First-principles data

## triclinic C₄H₆O₂S₂ (space group P1̄, No. 2)
RS-DDH+SOC results
theoretical smallest direct gap: 5.192 eV